{"formula": "TiGe₂O₄", "sg": "P4₂/mbc", "xc": "r2SCAN meta-GGA", "mean surface energy of the equilibrium shape [J/m²]": 0.41, "share of the equilibrium shape on its main form of face [%]": 56, "flatness of the equilibrium shape": 1, "elongation of the equilibrium shape": 2.47, "sphericity of the equilibrium shape": 0.84, "formation energy of a 5 nm particle [eV per atom]": -2.065}
{"formula": "tetragonal NbSrO₃", "xc": "r2SCAN meta-GGA", "mean surface energy of the equilibrium shape [J/m²]": 1.34, "share of the equilibrium shape on its main form of face [%]": 40, "flatness of the equilibrium shape": 1, "elongation of the equilibrium shape": 1.01, "sphericity of the equilibrium shape": 0.96, "formation energy of a 5 nm particle [eV per atom]": -2.957}
{"formula": "KNaNd4Co4Si4", "sg": "P4mm", "xc": "r²SCAN+rVV10", "mean surface energy of the equilibrium shape [J/m²]": 0.63, "share of the equilibrium shape on its main form of face [%]": 63, "flatness of the equilibrium shape": 3.51, "elongation of the equilibrium shape": 1, "sphericity of the equilibrium shape": 0.71, "formation energy of a 5 nm particle [eV per atom]": -0.375}
{"formula": "Nb₁₆Ba₅O₂₅", "sg": "I4/mmm", "xc": "r2SCAN meta-GGA", "mean surface energy of the equilibrium shape [J/m²]": 0.85, "share of the equilibrium shape on its main form of face [%]": 59, "flatness of the equilibrium shape": 2.91, "elongation of the equilibrium shape": 1, "sphericity of the equilibrium shape": 0.71, "formation energy of a 5 nm particle [eV per atom]": -2.540}
{"formula": "La₂TeO₆ (lanthanum orthotellurate)", "sg": "P2₁2₁2₁", "xc": "DFT (PBEsol)", "mean surface energy of the equilibrium shape [J/m²]": 0.95, "share of the equilibrium shape on its main form of face [%]": 24, "flatness of the equilibrium shape": 1.01, "elongation of the equilibrium shape": 1.06, "sphericity of the equilibrium shape": 0.94, "formation energy of a 5 nm particle [eV per atom]": -2.465}
{"formula": "Sn₄CuNi₁₇TeSe₃", "sg": "P4mm", "xc": "r2SCAN meta-GGA", "mean surface energy of the equilibrium shape [J/m²]": 0.65, "share of the equilibrium shape on its main form of face [%]": 69, "flatness of the equilibrium shape": 4.28, "elongation of the equilibrium shape": 1, "sphericity of the equilibrium shape": 0.65, "formation energy of a 5 nm particle [eV per atom]": -0.065}
{"formula": "smithite (AgAsS2)", "sg": "C2/c", "xc": "r²SCAN+rVV10", "mean surface energy of the equilibrium shape [J/m²]": 0.24, "share of the equilibrium shape on its main form of face [%]": 36, "flatness of the equilibrium shape": 1.63, "elongation of the equilibrium shape": 1.06, "sphericity of the equilibrium shape": 0.86, "formation energy of a 5 nm particle [eV per atom]": -0.073}
{"formula": "Bi₆Te₂S", "sg": "P-3m1", "xc": "r²SCAN+D4", "mean surface energy of the equilibrium shape [J/m²]": 0.32, "share of the equilibrium shape on its main form of face [%]": 55, "flatness of the equilibrium shape": 2.45, "elongation of the equilibrium shape": 1, "formation energy of a 5 nm particle [eV per atom]": -0.076}
{"formula": "PaHfC2", "sg": "R-3m", "xc": "r2SCAN meta-GGA", "mean surface energy of the equilibrium shape [J/m²]": 1.53, "flatness of the equilibrium shape": 1, "elongation of the equilibrium shape": 1.01, "formation energy of a 5 nm particle [eV per atom]": -0.585}
{"formula": "Hf4Ti2TlPbB10", "sg": "P3m1", "xc": "r2SCAN meta-GGA", "mean surface energy of the equilibrium shape [J/m²]": 0.78, "share of the equilibrium shape on its main form of face [%]": 79, "flatness of the equilibrium shape": 8.16, "elongation of the equilibrium shape": 1}
{"formula": "Ga₅InSb₂₉", "sg": "P3m1", "xc": "r²SCAN+rVV10", "mean surface energy of the equilibrium shape [J/m²]": 0.47, "share of the equilibrium shape on its main form of face [%]": 32, "flatness of the equilibrium shape": 1.49, "elongation of the equilibrium shape": 1, "sphericity of the equilibrium shape": 0.90, "formation energy of a 5 nm particle [eV per atom]": 0.083}
{"formula": "PbAlTi₄C₂", "sg": "P6₃/mmc", "case": "face: (0 0 1)", "xc": "r2SCAN meta-GGA", "mean surface energy of the equilibrium shape [J/m²]": 1.55, "share of the equilibrium shape on its main form of face [%]": 40, "flatness of the equilibrium shape": 1.29, "elongation of the equilibrium shape": 1, "formation energy of a 5 nm particle [eV per atom]": -0.516, "share of the equilibrium shape on {0001} [%]": 34}
{"formula": "Zr5Si6Se4", "sg": "P4/n", "xc": "r2SCAN meta-GGA", "mean surface energy of the equilibrium shape [J/m²]": 0.57, "share of the equilibrium shape on its main form of face [%]": 68, "flatness of the equilibrium shape": 4.51, "elongation of the equilibrium shape": 1, "sphericity of the equilibrium shape": 0.65, "formation energy of a 5 nm particle [eV per atom]": -0.893}
{"formula": "Be₆CsSi₉P₁₅", "sg": "C2/m", "xc": "r²SCAN+rVV10", "mean surface energy of the equilibrium shape [J/m²]": 0.71, "share of the equilibrium shape on its main form of face [%]": 64, "flatness of the equilibrium shape": 3.33, "elongation of the equilibrium shape": 1.07, "sphericity of the equilibrium shape": 0.70, "formation energy of a 5 nm particle [eV per atom]": -0.289}
{"formula": "Sc₆Cs₃S₁₀", "sg": "Pm", "xc": "r²SCAN+rVV10", "mean surface energy of the equilibrium shape [J/m²]": 0.46, "share of the equilibrium shape on its main form of face [%]": 43, "flatness of the equilibrium shape": 1.59, "elongation of the equilibrium shape": 1.04, "sphericity of the equilibrium shape": 0.83, "formation energy of a 5 nm particle [eV per atom]": -1.950}
{"formula": "TiFe₂La₂Ca₂KSbO₁₂", "sg": "P-1", "xc": "r2SCAN meta-GGA", "mean surface energy of the equilibrium shape [J/m²]": 0.28, "share of the equilibrium shape on its main form of face [%]": 82, "flatness of the equilibrium shape": 7.92, "elongation of the equilibrium shape": 1.05, "sphericity of the equilibrium shape": 0.48}
{"formula": "Bi₂PbZn₆Cu₄Ni₁₂", "sg": "P4/mmm", "xc": "r2SCAN meta-GGA", "mean surface energy of the equilibrium shape [J/m²]": 0.61, "share of the equilibrium shape on its main form of face [%]": 73, "elongation of the equilibrium shape": 1}
{"formula": "Ru₃YNaSi₃", "sg": "P4/nmm", "xc": "r2SCAN meta-GGA", "mean surface energy of the equilibrium shape [J/m²]": 0.58, "share of the equilibrium shape on its main form of face [%]": 81, "flatness of the equilibrium shape": 7.71, "elongation of the equilibrium shape": 1, "sphericity of the equilibrium shape": 0.50, "formation energy of a 5 nm particle [eV per atom]": -0.599}
{"formula": "Hf5Hg2B8", "sg": "P-3m1", "xc": "r2SCAN meta-GGA", "mean surface energy of the equilibrium shape [J/m²]": 1.75, "share of the equilibrium shape on its main form of face [%]": 53, "flatness of the equilibrium shape": 2.48, "elongation of the equilibrium shape": 1, "sphericity of the equilibrium shape": 0.81, "formation energy of a 5 nm particle [eV per atom]": -0.672}
{"formula": "Sn₂LiAs₂", "sg": "R-3m", "xc": "r²SCAN+rVV10", "mean surface energy of the equilibrium shape [J/m²]": 0.65, "share of the equilibrium shape on its main form of face [%]": 35, "flatness of the equilibrium shape": 1.17, "elongation of the equilibrium shape": 1, "sphericity of the equilibrium shape": 0.95, "formation energy of a 5 nm particle [eV per atom]": -0.187}
{"formula": "In₂Pt₂LaLi₃", "sg": "R-3m", "xc": "r2SCAN meta-GGA", "mean surface energy of the equilibrium shape [J/m²]": 0.77, "share of the equilibrium shape on its main form of face [%]": 29, "flatness of the equilibrium shape": 1.43, "elongation of the equilibrium shape": 1, "sphericity of the equilibrium shape": 0.94, "formation energy of a 5 nm particle [eV per atom]": -0.580}
{"formula": "BaPt4CdB2", "sg": "I-42m", "case": "face: (0 0 1)", "xc": "r2SCAN meta-GGA", "mean surface energy of the equilibrium shape [J/m²]": 0.97, "flatness of the equilibrium shape": 1.59, "elongation of the equilibrium shape": 1, "sphericity of the equilibrium shape": 0.89, "formation energy of a 5 nm particle [eV per atom]": -0.400, "share of the equilibrium shape on {001} [%]": 21}
{"formula": "FeTi2O5", "sg": "Cmcm", "xc": "r2SCAN meta-GGA", "mean surface energy of the equilibrium shape [J/m²]": 0.87, "share of the equilibrium shape on its main form of face [%]": 43, "flatness of the equilibrium shape": 1.04, "elongation of the equilibrium shape": 1.08, "sphericity of the equilibrium shape": 0.89, "formation energy of a 5 nm particle [eV per atom]": -2.752}
{"formula": "TiZr₂GeO₈", "sg": "I-4", "xc": "r2SCAN meta-GGA", "mean surface energy of the equilibrium shape [J/m²]": 1.40, "share of the equilibrium shape on its main form of face [%]": 30, "flatness of the equilibrium shape": 1.23, "elongation of the equilibrium shape": 1, "sphericity of the equilibrium shape": 0.94, "formation energy of a 5 nm particle [eV per atom]": -3.051}